Calculated properties

Formula & System & Method & Remark & Intrinsic coercive field from the maximum slope of the switching path, forward [MV/cm] & Ideal coercive field from the steepest point of the switching energy profile, backward [MV/cm] \\
\hline
polar orthorhombic (Pca21) Hf0.5Zr0.5O2 with Ce on 12.5% of the cation sites & (111) film at 0% biaxial strain, one quasi-random Hf14Zr14Ce4O64 cell, uniform polarization reversal through the tetragonal structure & DFT (r2SCAN) & the same calculation in r2SCAN+rVV10 missed its lab check; real films switch at far lower fields & 10.2 & 9.9 \\